Ga4Al3As7 (space group R3m) by PET-MAD-S 1.6 (machine-learned potential) → energy of formation -0.52 eV per atom
In2GaAlO6 (space group R3, rhombohedral) by mBJ → hole mass (harmonic mean over directions) 2.132 m_e
Fe2Ni (space group P-3m1) by GGA-PBE → lattice constant a 2.522 Å, lattice constant c 6.272 Å, density 8.192 g/cm³, mean distance to the nearest neighbour 2.521 Å, shortest distance from Ni to its first shell of neighbours 2.521 Å, longest distance from Ni to its first shell of neighbours 2.522 Å
MgCdZn2S4 (space group P3m1, trigonal), P3m1 order with 30% unlike pairs by GGA-PBEsol → volume 21.4 Å³ per atom
La4YLuO9 (space group Cm, monoclinic) by GGA-PBEsol → volume 15.0 Å³ per atom
MoO2, sheet, +2% biaxial strain in its plane by RPBE → ionization potential 6.43 eV
LaScAl2O6 (space group P4/mmm, tetragonal) by SevenNet-0 (machine-learned potential) → elastic constant C44 80.08 GPa
Ba2SnAs2 (space group Cmc21, orthorhombic) by MACE-MPA-0 (machine-learned potential) → bulk modulus 33 GPa
ordered Pd2Ge0.5Si0.5 (space group P-6m2, hexagonal) by GGA-PBE → lattice constant a 4.253 Å, lattice constant c 5.704 Å, density 9.782 g/cm³, mean distance to the nearest neighbour 2.573 Å, shortest distance from Si to its first shell of neighbours 2.456 Å, longest distance from Si to its first shell of neighbours 2.456 Å
cubic InP (space group F-43m, cubic), -2.25% uniaxial strain along [110], other dimensions held by GGA-PBEsol → computed smallest direct gap 0.577 eV [observed: unstrained InP (cubic (-43m), F-43m): band gap 1.35 eV]
TiCrN2 (space group P-3m1, trigonal), +0.5% biaxial strain in the (0001) plane by GGA-PBEsol → net moment 0.56 μB per atom
CaTi2SnO6 (space group Fm-3m, cubic) by GGA-PBE → computed band gap 1.41 eV
LaBiSc2O6 (space group I-42m, tetragonal) by GGA-PBE → energy of formation -2.84 eV per atom
TiRu2Al (space group P4/mmm, tetragonal), +3% uniaxial strain along [001] by r2SCAN+D3(BJ) (remark: without LO-TO splitting) → top optical phonon 345 cm⁻¹
In3GaTeSe3 (space group P3m1, trigonal), +2% uniaxial strain along [0001], other dimensions held by PBE+D3(BJ) → hole mass (harmonic mean over directions) 0.145 m_e, energy relative to the unstrained cell 1.131 meV/atom, uniaxial stress, positive in tension 0.619 GPa
ordered Cd0.25Hg0.75S (space group P3m1, trigonal) by GGA-PBE → energy of formation -0.28 eV per atom